| Formula | Symmetry | Case | Theory | Remark | Result |
|---|---|---|---|---|---|
| NbMo | Pm-3m, No. 221 | - | PBEsol | - | mean density of states in a window of roughly ±0.2 eV centred on EF 0.579 states/eV per atom; mean magnitude of the group velocity on the Fermi surface 8.540 10⁵ m/s; ΔE (vs. Cmm2 phase) -59.18 meV/atom |
| beta-Mo2N | - | -0.75% uniaxial strain along [100] | rev-vdW-DF2 | - | mean density of states in a window of roughly ±0.2 eV centred on EF 0.667 states/eV per atom |
| Co4AgCu3 | I4/mmm, No. 139 | +2.4% uniaxial strain along [001], other dimensions held | PBE | - | mean density of states in a window of roughly ±0.2 eV centred on EF 0.985 states/eV per atom; near-EF spin polarization -70.53 %; largest atomic spin magnetic moment 1.829 Bohr magnetons; strain energy 2.713 meV/atom |
| CoAgAl | P3m1, No. 156 | +1.6% biaxial strain in the (0001) plane | PBE | - | mean density of states in a window of roughly ±0.2 eV centred on EF 0.743 states/eV per atom; mean magnitude of the group velocity on the Fermi surface 3.199 10⁵ m/s; near-EF spin polarization -44.62 %; largest atomic spin magnetic moment 1.105 Bohr magnetons; strain energy 4.448 meV/atom; average in-plane normal stress (+ tensile, − compressive) 3.286 GPa |
| TaReS3Se | P3m1 | - | PBE+D3(BJ) | - | mean density of states in a window of roughly ±0.2 eV centred on EF 0.704 states/eV per atom; near-EF spin polarization 10.94 %; largest atomic spin magnetic moment 0.209 Bohr magnetons |
| AuCuSnBi | P3m1, No. 156 | - | PW91 | - | mean density of states in a window of roughly ±0.2 eV centred on EF 0.450 states/eV per atom; mean magnitude of the group velocity on the Fermi surface 7.960 10⁵ m/s |
| ordered Ta0.5Nb0.5C | P4/mmm, No. 123 | at 2.5 GPa | PBE | - | mean density of states in a window of roughly ±0.2 eV centred on EF 0.334 states/eV per atom; mean magnitude of the group velocity on the Fermi surface 8.663 10⁵ m/s |
| La6CdInC2 | P4/mmm, No. 123 | +2.4% biaxial strain in the (110) plane, other dimensions held | PBEsol | - | mean density of states in a window of roughly ±0.2 eV centred on EF 1.030 states/eV per atom; strain energy 12.75 meV/atom; average in-plane normal stress (+ tensile, − compressive) 2.994 GPa |
| La3Ag3Si2Ge | P-6, No. 174 | -0.5% biaxial strain in the (0001) plane | r²SCAN | doubtful | mean density of states in a window of roughly ±0.2 eV centred on EF 0.121 states/eV per atom |
| VSn2 | P6_422, No. 181 | +2.4% uniaxial strain along [0001] | PW91 | - | mean density of states in a window of roughly ±0.2 eV centred on EF 0.678 states/eV per atom; near-EF spin polarization 27.73 %; largest atomic spin magnetic moment 0.685 Bohr magnetons |
| NaPd3 | I4/mmm, No. 139 | +3% biaxial strain in the (001) plane, other dimensions held | PBEsol | - | mean density of states in a window of roughly ±0.2 eV centred on EF 1.260 states/eV per atom; mean magnitude of the group velocity on the Fermi surface 1.900 10⁵ m/s; strain energy 19.38 meV/atom; average in-plane normal stress (+ tensile, − compressive) 6.395 GPa |
| PtAg | P-6m2, No. 187 | - | PBEsol | - | mean density of states in a window of roughly ±0.2 eV centred on EF 0.389 states/eV per atom; mean magnitude of the group velocity on the Fermi surface 8.682 10⁵ m/s |